Computed values

ωB97M-V//ωB97X-D3(BJ) run on gaseous W(CO)4(thf), name: tetracarbonyl(tetrahydrofuran)tungsten (remark: not checked against measurements) finished: vertical ionization energy = 7.05 eV, vertical electron affinity = 0.67 eV, adiabatic electron affinity = 0.99 eV, anion vertical detachment energy = 1.49 eV
r²SCAN run on Al substituting for Si at the (211) twin boundary in C11b WSi2, one solute atom per 0.85 nm² (remark: not checked against measurements) finished: segregation energy from a substitutional site in bulk WSi2 (negative if bound) (most stable site) = -0.57 eV
HSE run on rutile TiO2, substitutional Os on the Ti site, charge 0, spin 1, about D2h symmetry, nucleus: O with 2 Ti at 1.90 to 1.97 Å and 1 Os at 2.01 Å, 2.01 Å from the atom with the most spin, mean of 4 alike finished: principal ¹⁷O hyperfine value (smallest in size) = 2.09 MHz, principal ¹⁷O hyperfine value (middle in size) = 3.36 MHz, principal ¹⁷O hyperfine value (largest in size) = -10.2 MHz, core-polarization part of the isotropic ¹⁷O hyperfine coupling = 2.85 MHz
TASK run on V_S–H complex near the a-HfO2/1L-MoS2 interface, defect depth 1.5 Å from interface 1, host monolayer MoS2 (remark: one site in one model; the passivant doesn't stay bonded at the defect; a broken-symmetry spin state; its depth differs with its charge; the same calculation in HSE06 missed its lab check) finished: transition level above valence band of monolayer MoS2 (0/-1) = 1.74 eV
r²SCAN run on O vacancy near the interface of SiO2 on polar Al0.25Ga0.75N surfaces, Al0.25Ga0.75N(0001) metal face/a-SiO2 interface 1, 1.4 Å into the SiO2, mixed site with 1 Ga and 2 Si bonds (remark: one site in one model; includes a wider rearrangement of the stack; not converged with the cell's size; the same calculation in HSE06 missed its lab check) finished: effective correlation energy U (charge -1) = -0.70 eV
ωB97X-D3(BJ) run on homogeneous gas reaction in which Pt(CH3)2 oxidatively adds HBr to afford PtH(CH3)2Br (remark: the path may end in a higher isomer of the product) finished: Hirshfeld charge on the Pt in the product = 0.40 e
HSE06 on r²SCAN geometries run on amorphous ternary oxide containing indium and gallium in a mole ratio of 1 to 5, O atom (neighbours Ga at 1.87 Å (which has 3 O), In at 2.13 Å (5 O), Ga at 2.15 Å (5 O), In at 2.23 Å (5 O); 3.27 Å from the defect) at an O vacancy holding one H (charge 0; as H on metal; the missing O was bonded to 1 In and 2 Ga; nearest metals Ga at 1.7 Å, In at 1.9 Å, Ga at 2.3 Å, Ga at 3.3 Å and In at 3.4 Å) (remark: not checked against measurements; a learned potential made the glass; this form is never the stable one in HSE06) finished: isotropic ¹⁷O hyperfine coupling = -78.0 MHz, principal ¹⁷O hyperfine value (smallest in size) = -65.0 MHz, principal ¹⁷O hyperfine value (middle in size) = -66.0 MHz, principal ¹⁷O hyperfine value (largest in size) = -102 MHz
rev-vdW-DF2 run on reaction Al(Me-amd)* → Al* + Me-amd* on Al/Cu-terminated η2-CuAl(001) (axes b < c < a), Me-amd: N,N'-dimethylacetamidinate (remark: this method missed its lab check; the barrier may be far too high, as the path may not begin at the reactant's lowest pose; DFT didn't follow the whole path) finished: activation barrier from the adsorbed reactant = 0.49 eV
HSE06+D3(BJ) run on V_O–H complex near the a-HfO2/1L-WS2 interface, 1.1 Å from interface 1 on the amorphous HfO2 side (remark: one site in one model; the passivant doesn't stay bonded at the defect) finished: net spin moment (charge state +3) = 0.00 μB, length of the H atom's shortest bond, to O (charge state +3) = 1.006 Å, intrinsic atomic orbital (IAO) charge of the H atom (charge state +3) = 0.37 e
PBEsol on HSE06 geometries run on 3C-SiC, complex of the H interstitial and a C antisite on the Si site, 3C polytype, charge 0, spin 1/2, about C3v symmetry, nucleus: Si with 4 C at 1.88 to 1.90 Å, 2.63 Å from the atom with the most spin, mean of 3 alike finished: net spin on the atom (in its Voronoi cell) = 0.026 electrons
B3LYP-D4/C-PCM run on aqueous PAA + HF oxidation of the Ge–Si bond of GeH3–SiH3, a SiGe cluster model, 3 additional explicit water molecules, 1 M preassociated etchant, single-step oxidation (remark: this method missed its lab check; ωB97M-V's barriers for Ge and SiGe are far above those from measured etch rates) finished: Gibbs energy rise at 25 °C (between the two points that set ωB97M-V's barrier) = 107.5 kJ/mol
r²SCAN on HSE06 geometries run on sinoite (Si2N2O), complex of an O antisite on the N site and substitutional Al on the Si site, charge +1, spin 1/2, about C1 symmetry, nucleus: N with 2 Si at 1.76 to 1.78 Å and 1 Al at 1.90 Å, with the most spin finished: quadrupole coupling eQVzz/h of ¹⁴N = 3.01 MHz, net spin on the atom (in its Voronoi cell) = 0.596 electrons
r²SCAN run on Mn replacing Si at the Σ = 9 (221)[1-10] symmetrical tilt grain boundary in C1 (fluorite) CoSi2, 0.79 solutes per nm² of boundary (remark: not checked against measurements) finished: segregation energy from the same sort of site in bulk CoSi2 (negative if bound) (most stable site) = -0.77 eV
r²SCAN+rVV10 run on perovskite-phase SrHfO3, (110)-oriented film under 0% biaxial strain, space group P-1, pseudocubic setting with a ≤ b (remark: this method missed its lab check; r2SCAN+rVV10 missed a lab check of how strain shifts anatase's soft mode) finished: soft-mode share of the ionic permittivity along b = 0.15, soft-mode share of the ionic permittivity along c = 0.15
PBEsol on r²SCAN geometries run on NiSi (Pnma, #62), Cr interstitial (remark: not checked against measurements; it pushes an atom of Ni off its site) finished: solution energy (against bulk Cr) = 1.91 eV
HISS run on Si, Cd on a lattice site, total magnetization (μB): 2 for q = 0, 1 for q = -1 (remark: the spin is unsure; this method missed its lab check) finished: transition level above valence band (0/-1) = 0.62 eV, transition level below conduction band (0/-1) = 0.79 eV [experimental value: Si (Fd-3m): defect level above the valence band 0.5 eV (for Cd, acceptor, substitutional), defect level below the conduction band 0.45 eV (for Cd, acceptor)]
DD-RSH-CAM run on cristobalite-like GeSe2 (I-42d), Ni on Ge's site (remark: a further charge may be stable; this method missed its lab check) finished: highest stable charge = 1 e, lowest stable charge = -2 e
binary-encounter-Bethe (BEB) theory on G0W0 levels//ωB97X-D3(BJ) run on gaseous Zn(tBu)2, name: bis(tert-butyl)zinc (remark: not checked against measurements) finished: electron energy at the peak of the ionization cross section = 74 eV
r²SCAN run on substitutional Pt on the Si site with added H near the Si4O5N2/Si(001) interface, 3.4 Å from interface 1 on the Si side (remark: one site in one model; not checked against measurements) finished: passivation reaction energy (negative if exothermic) exchanging atoms with H2 molecules (Fermi level at mid-gap of Si) = 0.04 eV
LC-ωPBE-D3(BJ)/SMD//B3LYP-D4 run on Si–C scission in SiF3–CH=CH2 by aqueous HF2⁻ (low-k film cluster model, as made or after plasma exposure), associative pathway, 3 additional explicit waters, etchant concentration 1 mol/L (remark: this method missed its lab check; the change with temperature is unreliable) finished: log10 of the Eyring rate per bond in s⁻¹ (80 °C, 1 mol/L of etchant) = -1.4
GGA-PBEsol run on rutile TiO2 supercell (16 formula units) with 1 Be and 1 W substituting for Ti atoms, most stable ordering identified (P1), optimized at zero stress, undistorted rutile axes labeled so that a ≤ b (remark: not checked against measurements; the rutile cell is partly reconstructed; the rutile cell can't hold a distortion that may lower it; undoped rutile TiO2 comes out much too soft; includes local shifts around the defects) finished: mean polar displacement of Ti along a = 0.016 Å, mean polar displacement of Ti along b = 0.018 Å, mean polar displacement of Ti along c = 0.000 Å
r²SCAN run on amorphous oxide with a metal composition of In:Ga:Zn = 5:1:6, 36 Zn atoms, quenched, defect-free, sample ID 5 (remark: not checked against measurements; a learned potential made the glass) finished: mean initial-state Zn 1s binding-energy shift (of the 3 bonded to 3 O, relative to the mean of all) = 0.57 eV, mean initial-state Zn 1s binding-energy shift (of the 22 bonded to 4 O, relative to the mean of all) = -0.01 eV, mean initial-state Zn 1s binding-energy shift (of the 11 bonded to 5 O, relative to the mean of all) = -0.13 eV
r²SCAN run on amorphous ternary oxide containing indium and zinc in a mole ratio of 1 to 3, Zn atom (bonded to 5 O; 3.82 Å from the defect) at an O vacancy holding one H (charge -1; as H on metal; the missing O was bonded to 1 In and 3 Zn; nearest metals Zn at 1.9 Å, Zn at 2.0 Å, Zn at 2.1 Å, In at 2.2 Å and Zn at 3.1 Å) (remark: not checked against measurements; a learned potential made the glass; it may ionize in a larger cell; metals trap two of the electrons, and in HSE06 such forms are almost never as stable as charge +1; without the cell's charged background, about 0.2 eV higher per unit of positive charge; with the core hole its sign may differ) finished: initial-state Zn 1s binding-energy shift (relative to its element's mean in the defect-free film) = -0.17 eV, initial-state Zn 1s binding-energy shift (relative to the same atom without the defect) = 0.05 eV
CCSD(T)//ωB97X-D3(BJ) run on gas-phase dissociative electron attachment e⁻ + Ru(MeCp)(NH2) → Ru(NH2)⁻ + MeCp (remark: not checked against measurements; some of this molecule's thresholds have a large triples correction; a ground state's spin is unsure) finished: thermochemical threshold energy at 0 K = 4.01 eV
ωB97M-V/SMD//B3LYP-D4 run on the second transition state in the aqueous cleavage of the In-N bond of In(OH)F(H2O)-NHIn(OH)2(H2O) (a cluster model of InN) by HF with H3O⁺, 3 further explicit waters, etchant at 1 mol/L, its parts already together, a path on which the metal first binds the new group; at this point: In-O forms, In-N breaks and H transfer finished: In-N Wiberg bond order (bond to the leaving group) = 0.15, intrinsic atomic orbital charge on the central In = 1.61 e, intrinsic atomic orbital charge on the leaving N = -1.02 e, In-O Wiberg bond order (forming bond) = 0.24
r²SCAN run on Ti substituting for Si at the coincidence interface of tetragonal WSi2(110) with Si-terminated 3C-SiC(111), substituting on the most open Si site, one solute atom per 0.71 nm², matched at 4:9 surface cells, rotated by 0.2°, SiC strained by -1.7% and -2.5% (remark: not checked against measurements; an idealized interface, with no sites tried inside the SiC) finished: segregation energy from a substitutional site in bulk WSi2 (negative if bound) = -0.86 eV
r²SCAN+rVV10 run on hydroxylated α-Al2O3(0001), with 15.3 bridging OH per nm², band of the symmetric C-H stretch of CH2 bonded to two C (one mode per cell) at the reacting site after the step O-H* + Si(nPr)Cl3 → O-Si(nPr)Cl2* + HCl, 1.4 nm² cell (remark: not checked against measurements; the product may have lower forms) finished: infrared intensity (per cell, field normal to the surface) = 2.0 km/mol
r²SCAN+rVV10 run on Hf0.75Zr0.25O2:Y (12.5 cat%) in the monoclinic P21/c phase with compensating V_O on 3.12% of sites, zero pressure, one Hf21Zr7Y4O62 SQS (remark: not checked against measurements) finished: Hill bulk modulus = 190 GPa, Hill shear modulus = 91 GPa
ωB97M-V/SMD//B3LYP-D4 run on aqueous Si–N bond cleavage in Si(OH)3-NHSi(OH)3 (Si3N4 cluster model) by H2O with the assistance of NH3, associative pathway, 3 additional explicit waters, etchant concentration 1 mol/L (remark: this method missed its lab check; ωB97M-V's Si-N barriers are far below those from measured etch rates) finished: Gibbs energy barrier at 25 °C (largest rise from the reactants or any minimum reached first) = 59.9 kJ/mol, log10 of the Eyring rate per bond in s⁻¹ (25 °C, 1 mol/L of etchant) = 2.3, log10 of the second-order Eyring rate constant per bond in L mol⁻¹ s⁻¹ (25 °C, dilute limit) = 2.3
RPBE//rev-vdW-DF2 run on the reaction Ta(CH3)3Cl2* + H* → Ta(CH3)3Cl* + HCl* on Si-terminated TaSi2(10-12) precovered with 13.8 H per nm², 1.53 nm² cell (remark: the layer rearranges into a higher form than its reference, and a lower one may exist; it binds differently on the clean surface) finished: energy of the transition state less that on the clean surface, both relative to the gas = 0.82 eV
r²SCAN run on Ca-Hf co-doped h-BN-like Al0.67Sc0.33N (8.33% Ca, 8.33% Hf of cation sites), constrained to be planar, zero pressure, one Al24Sc16Hf4Ca4N48 SQS (remark: not checked against measurements) finished: lattice constant a = 3.528 Å, lattice constant c = 4.407 Å
ωB97M-V/SMD//B3LYP-D4 with no outer waters run on the aqueous half-reaction [GeF2(OH)2(H2O)2] + 2 H⁺ + 2 e⁻ ⇌ [GeF2(H2O)] + 3 H2O (remark: this method missed its lab check; the method's mean absolute error on like measurements is 0.49 V) finished: standard reduction potential vs SHE = 0.06 V